Task: estimate the PBEsol result for Bi1 Ir1 Y1 in P-62m.
Answer: density of electronic states g(E) within roughly 0.2 eV on either side of the Fermi level 0.519 states/eV per atom, G<sub>H</sub> 50.27 GPa, aggregate Young's modulus Y (VRH) 132.2 GPa, elastic stiffness c11 193.9 GPa, elastic stiffness c12 95.47 GPa and elastic stiffness c13 86.96 GPa